DFT results

## BiSb₃Te₆ in #15
PBEsol results
formation enthalpy: -0.02 eV/atom

## Mn3Si in Pm-3m
LDA results
formation enthalpy: -0.16 eV/atom
lab value: Mn3Si (Fm-3m): formation enthalpy = -136.8 kJ/mol

## Rh₂SrSiGe in #8
PBEsol results
formation enthalpy: -0.88 eV/atom

## ordered SnSe₀.₇₅Te₀.₂₅ in #65
PET-OMat-S (machine-learned potential) results
formation enthalpy: -0.39 eV/atom

## Pb₃Se₄ in #12
r2SCAN results
formation enthalpy: -0.42 eV/atom

## Ag2Co2PtAl5 in C2/m
LDA results
remark: doubtful: it includes the strain energy of another functional's geometry
formation enthalpy: -0.44 eV/atom

## K4F3Br in Pmmm
vdW-DF-cx results
formation enthalpy: -2.67 eV/atom

## Al₂CaTe₄ in #97
MS-B86bl results
formation enthalpy: -0.81 eV/atom

## CaCoGe in P4/nmm
PBEsol results
formation enthalpy: -0.50 eV/atom

## Sc₃Ge₄ in #63
MACE-MPA-0 (machine-learned potential) results
formation enthalpy: -0.70 eV/atom

## TiCuAu₂Te₄ in #121
vdW-DF2 results
remark: doubtful: it includes the strain energy of another functional's geometry
formation enthalpy: -0.02 eV/atom

## CdCu₄Zr in #216
r2SCAN results
formation enthalpy: -0.17 eV/atom

## Ga₃SbSe₂Te₄ in #6
LDA results
remark: doubtful: it includes the strain energy of another functional's geometry
formation enthalpy: -0.22 eV/atom

## ZnMg₂BN₃ in #194
AM05 results
formation enthalpy: -0.80 eV/atom

## CrHf₂ in #12
r2SCAN results
formation enthalpy: 0.20 eV/atom

## Nb₂WS₆ in #187
LDA results
remark: doubtful: it includes the strain energy of another functional's geometry
formation enthalpy: -1.15 eV/atom

## Sr2Pt3CuSn4 in P-4m2
SOGGA results
formation enthalpy: -0.69 eV/atom

## Pd₇Ti in #187
r2SCAN+rVV10 results
remark: doubtful: it includes the strain energy of another functional's geometry
formation enthalpy: -0.34 eV/atom

## ordered HgSe₀.₅Te₀.₅ in #59
r2SCAN results
formation enthalpy: -0.07 eV/atom

## YSrBaSbO₆ in #82
LAK results
remark: doubtful: it includes the strain energy of another functional's geometry
formation enthalpy: -3.02 eV/atom

## ordered Mg₀.₂Hg₀.₈S in #156
r2SCAN results
remark: doubtful
formation enthalpy: -0.48 eV/atom

## NiTaGe in #189
OFR2 results
formation enthalpy: -0.36 eV/atom

## NaLi2Y3S6 in C2/m
r2SCAN+SOC results
formation enthalpy: -2.15 eV/atom

## ZnSr₂Ba₂ in #139
r2SCAN results
formation enthalpy: -0.08 eV/atom

## δ-AuSn in P63/mmc
WC results
formation enthalpy: -0.22 eV/atom
lab value: formation enthalpy = -31 kJ/mol (nickel arsenide structure)

## Ni₂CoTa in #38
RPA@r2SCAN results
formation enthalpy: -0.25 eV/atom

## CoTi₅Si₂ in #115
r2SCAN results
formation enthalpy: -0.45 eV/atom

## Si₂CAs₄ in #41
HSE06 results
formation enthalpy: 0.49 eV/atom

## AlPd₃AuNi in #187
RPA@r2SCAN results
formation enthalpy: -0.28 eV/atom

## NbHfSrLiO₆ in #216
SOGGA11 results
formation enthalpy: -2.51 eV/atom

## NaH₃NBr in #4
MACE-MPA-0+D3(BJ) (machine-learned potential) results
formation enthalpy: -0.92 eV/atom

## Nb₃VC₂N₂ in #156
RPA@r2SCAN results
formation enthalpy: -0.68 eV/atom